S at a subsurface interstitial site of Si-terminated C54-TiSi2(111) (axes a < b < c, 1.5 S atoms/nm², most stable site up to 2.15 Å deep) was studied in RPBE on rescaled rev-vdW-DF2 geometries (remark: the same calculation in rev-vdW-DF2 missed its lab check on pure metals; the clean surface is partly reconstructed; a host atom moved far off its site; metastable, as a structure with a displaced host atom lies lower), where its E_abs (S reference: H2S(g) − H2(g), exothermic if < 0) equals 2.34 eV and its energy with respect to surface-adsorbed S equals 3.29 eV. the gas-phase dissociative ionization e⁻ + GeF2(OH) → GeF(OH) + F⁺ + 2 e⁻ was studied in r²SCAN-D4//ωB97X-D3(BJ) (remark: not checked against measurements), where its minimum energy thermochemically required for the reaction at 0 K equals 20.67 eV.